PET-OMAD-S (machine-learned potential) predicts that WAlO4 (space group #65) ((001) plane strained biaxially by -2%) has an energy relative to the unstrained structure of 13.20 meV per atom and an average in-plane stress (tensile positive) of -11.03 GPa.
r2SCAN gives YGa3N4 (space group #160) a min. optical phonon freq. at Γ (imag. as negative) of 42.48 cm^-1.
MS0 gives Ti4Al3 (space group #139) (using the V4Al3 cell parameters) an average DOS within approximately ±0.2 eV of the Fermi level of 1.048 states/eV per atom.
mBEEF gives CaMgPd2O6 (space group #38) a formation enthalpy of -1.6 eV atom⁻¹.
vdW-DF3-opt2 predicts that BaPtZn2Si (space group #107) has an average volume per atom of 20 A^3/atom.
r2SCAN predicts that In4GeBi2S (space group #121) (using the In4GeSb2S cell parameters) has a mean nearest-neighbour distance of 2.681 Å and an average of the 4 shortest interatomic distances from the Bi site of 2.835 Å.
PET-OMAD-S (machine-learned potential) predicts that LaMg2Ag4 (space group #139) has an average volume per atom of 20 A^3/atom.
PBEsol gives Sc2InSe (space group #160) an electrical resistivity at 300 K of 49 μΩ cm.